First-principles data

Task: estimate the TM result for ScMn<sub>2</sub>Ga<sub>5</sub> (space group I4/mmm) (magnetic moments reversed on every other (101) plane) (remark: doubtful: it includes the strain energy of another functional's geometry).
Answer: energy relative to the ferromagnetic start 271.3 meV per Mn atom

Task: estimate the PET-MAD-S 1.6 (machine-learned potential) result for Cd<sub>2</sub>Zn<sub>4</sub>STe<sub>2</sub>Se<sub>3</sub> (space group Cm) (ε<sub>biax</sub> = -3% in the (001) plane).
Answer: volume 25.0 Å³/atom

Task: estimate the hybrid DFT (HSE06) result for ordered Hf<sub>0.5</sub>Zr<sub>0.5</sub>Fe<sub>2</sub> (space group P-3m1).
Answer: density of states within about 0.4 eV of the Fermi level 0.327 states/eV per atom, spin polarisation near the Fermi level 32.10 % and largest spin moment on one atom 2.981 μB

Task: estimate the DFT (r2SCAN) result for ScPd2Li (space group Fm-3m) (on the lattice of ScPd2Pb).
Answer: reflectance at 589 nm 46.38 %, refractive index at 589 nm 2.155, extinction coefficient at 589 nm 2.474, refractive index at 193 nm 0.590 and extinction coefficient at 193 nm 1.731

Task: estimate the DFT (PBEsol) result for ordered HgAl<sub>1.5</sub>Ga<sub>0.5</sub>Te<sub>4</sub> (space group C2).
Answer: calculated band gap 1.17 eV

Task: estimate the DFT (PBEsol) result for Nb6AgHg3 (space group Amm2).
Answer: density of states within about 0.2 eV of the Fermi level 0.585 states/eV per atom, shear modulus (Hill average) 49.03 GPa, Young's modulus (Hill average) 131.9 GPa, Poisson's ratio (Hill average) 0.345, longitudinal speed of sound in a polycrystal 4.242 km/s and transverse speed of sound in a polycrystal 2.062 km/s

Task: estimate the r2SCAN+SOC result for ordered Ba<sub>1.5</sub>Ca<sub>0.5</sub>Ti<sub>2</sub>O<sub>5</sub> (space group I4/mmm).
Answer: density of states within about 0.4 eV of the Fermi level 0.307 states/eV per atom, largest spin moment on one atom 0.237 μB and largest orbital moment on one atom, in size 0.005 μB

Q: What does DFT (PBEsol) give for ordered Hf<sub>0.5</sub>Zr<sub>0.5</sub>PtPd<sub>2</sub> (space group P4/mmm) (ε<sub>biax</sub> = +1.6% in the (110) plane)?
A: The volume is 15.9 Å³/atom.